{"formula": "NaLa2TaS6", "sg": "R3", "xc": "AM05", "hole mass (harmonic mean over directions) [m_e]": 0.712}
{"formula": "Cs3BS2O", "sg": "Pm", "xc": "r²SCAN+D3(BJ)", "remark": "doubtful", "hole mass (harmonic mean over directions) [m_e]": 4.915}
{"formula": "Sr2TiPbO6", "sg": "Fm-3m", "xc": "mBEEF", "hole mass (harmonic mean over directions) [m_e]": 1.247}
{"formula": "BaAl2Se4", "sg": "I422", "xc": "r2SCAN", "remark": "doubtful", "hole mass (harmonic mean over directions) [m_e]": 1.609}
{"formula": "ordered Sc0.8In0.2N", "sg": "Immm", "xc": "r2SCAN", "hole mass (harmonic mean over directions) [m_e]": 0.482, "shear modulus (Hill average) [GPa]": 145.5, "Young's modulus (Hill average) [GPa]": 353.3, "Poisson's ratio (Hill average)": 0.214, "longitudinal speed of sound in a polycrystal [km/s]": 8.801}
{"formula": "RbLi2YCl6", "sg": "R-3", "xc": "r2SCAN", "remark": "doubtful", "hole mass (harmonic mean over directions) [m_e]": 1.613}
{"formula": "SrCa2PbTe3Se", "sg": "Pm", "xc": "r²SCAN-L", "hole mass (harmonic mean over directions) [m_e]": 0.681, "energy of mixing from SrCa2PbTe4 and SrCa2PbSe4 in the P2/m structure [meV/atom]": 19.07}
{"formula": "Be2Al2Si2P5N", "sg": "P1", "xc": "PBEsol", "hole mass (harmonic mean over directions) [m_e]": 0.503, "shear modulus (Hill average) [GPa]": 61.94, "Young's modulus (Hill average) [GPa]": 154.6, "highest zone-centre vibration of the computed cell [cm⁻¹]": 684.2, "energy of mixing from BeAlSiN3 and BeAlSiP3 in the Cc structure [meV/atom]": 133.1, "Poisson's ratio (Hill average)": 0.248}
{"formula": "Ca6SnS8", "sg": "Fm-3m", "xc": "r2SCAN", "hole mass (harmonic mean over directions) [m_e]": 0.586}
{"formula": "Ge2BiGaTe5", "sg": "Cm", "xc": "r2SCAN", "hole mass (harmonic mean over directions) [m_e]": 0.145}
{"formula": "Ag4Cl3Br", "sg": "I-42m", "xc": "r²SCAN-L", "hole mass (harmonic mean over directions) [m_e]": 0.875}
{"formula": "RbKBaSrBr6", "sg": "R3", "xc": "LAK", "remark": "doubtful", "hole mass (harmonic mean over directions) [m_e]": 1.557}
{"formula": "K2ZnCdSTe2", "sg": "Cm", "xc": "r2SCAN", "hole mass (harmonic mean over directions) [m_e]": 0.523, "highest zone-centre vibration of the computed cell [cm⁻¹]": 341.9, "energy of mixing from K2Cd2STe2 and K2Zn2STe2 in the C2/m structure [meV/atom]": 7.092}
{"formula": "SbScSe2Te", "sg": "Cm", "xc": "LDA", "hole mass (harmonic mean over directions) [m_e]": 0.371}
{"formula": "CuInSiTe3Se", "sg": "P1", "xc": "LDA", "hole mass (harmonic mean over directions) [m_e]": 0.203}
{"formula": "Rb2Au2HfS4", "sg": "C222", "xc": "HLE17", "hole mass (harmonic mean over directions) [m_e]": 0.867}
{"formula": "ZrSn3S7Se", "sg": "P3m1", "xc": "SCAN", "hole mass (harmonic mean over directions) [m_e]": 0.567}
{"formula": "Ca4PBiCl2", "sg": "P2/m", "xc": "r²SCAN+D3(BJ)-ATM", "hole mass (harmonic mean over directions) [m_e]": 0.441, "highest zone-centre vibration of the computed cell [cm⁻¹]": 266.4}
{"formula": "TiSi3C4", "sg": "Pmm2", "xc": "r2SCAN", "hole mass (harmonic mean over directions) [m_e]": 1.020}
{"formula": "InGaAlAs3", "sg": "P3m1", "xc": "r2SCAN", "hole mass (harmonic mean over directions) [m_e]": 0.136}
{"formula": "Ga2Al3As4Sb", "sg": "R3m", "xc": "EV93", "hole mass (harmonic mean over directions) [m_e]": 0.271}
{"formula": "HgSbO2I", "sg": "P21/m", "xc": "PBEsol", "hole mass (harmonic mean over directions) [m_e]": 1.089, "shear modulus (Hill average) [GPa]": 14.32, "Young's modulus (Hill average) [GPa]": 35.77, "Poisson's ratio (Hill average)": 0.249, "longitudinal speed of sound in a polycrystal [km/s]": 2.470}
{"formula": "Mg2Cd3STe4", "sg": "R3m", "xc": "r2SCAN", "hole mass (harmonic mean over directions) [m_e]": 0.339}
{"formula": "CaTlInBrCl3", "sg": "Cm", "xc": "optPBE-vdW", "hole mass (harmonic mean over directions) [m_e]": 1.729, "energy of mixing from CaTlInBr4 and CaTlInCl4 in the Cm structure [meV/atom]": 8.169}